DFT results

Zr5Ga2Sb (I4/mcm) / DFT-r2SCAN / bare plasma frequency ω$_{pl}$: 2.52 eV / RMS Fermi velocity: 2.36 ×10⁵ m/s / interconnect figure of merit ρλ: 19.7 ×10⁻¹⁶ Ω m² / smallest intraband plasma frequency: 2.17 eV / maximum Drude plasma frequency: 2.67 eV / resistivity–mean free path product along the best axis: 18.0 ×10⁻¹⁶ Ω m²
GaSeBr7 (Pc) / r2SCAN+rVV10 shifted to the HSE06 gap / principal refractive index at 589 nm (axis inclined 23° to c): 2.23 / refractive index n$_{b}$ at 589 nm: 2.36 / n (λ = 589 nm, E at 12° to a): 2.37
Sr3Rh2O7 (I4/mmm) / DFT-HSE06 / largest unsigned sphere-projected magnetic moment among rhodium sites: 0.53 μB / largest unsigned sphere-projected magnetic moment among oxygen sites: 0.16 μB
ZnAl$_{6}$ (No. 63) / DFT-r2SCAN / average QTAIM charge of Zn: -1.58 e / average QTAIM charge of Al: 0.26 e
SrSbAs (No. 35) / r2SCAN+rVV10 / shortest As–As distance: 2.53 Å / shortest Sb–Sb distance: 2.90 Å / shortest Sr–As distance: 3.29 Å
C$_{17}$H$_{14}$O$_{3}$S (No. 2) / r2SCAN+rVV10 / E$_{form}$: -0.1 eV atom⁻¹
InCrI$_{6}$ (No. 5) / r2SCAN+U+rVV10 / electric field gradient (EFG) V$_{zz}$ at indium nuclei: 0.60 ×10²¹ V/m² / EFG asymmetry parameter η at the In site: 0.59 / abs(C$_{Q}$) for In: 11.3 MHz / position of the highest-frequency peak in the indium NQR spectrum: 1.83 MHz / electric field gradient (EFG) V$_{zz}$ at chromium nuclei: -0.31 ×10²¹ V/m² / EFG asymmetry parameter η at the Cr site: 0.29
Mg(CH2N5)2·4H2O (P-1) / DFT-HSE06 / computed E$_{g}$^dir: 5.34 eV / computed E$_{g}$ (with SOC): 5.34 eV